{"formula": "HfSrSi2O7", "sg": "C2", "xc": "DFT (r2SCAN)", "elastic stiffness C46 [GPa]": 25.5}